Computed values

Crystal  Symmetry  System  Method  Density of states within about 0.4 eV of the Fermi level [states/eV per atom]
K3W4O12  Im-3m  under uniaxial strain of +2% in the [001] direction  DFT (PBE)  0.178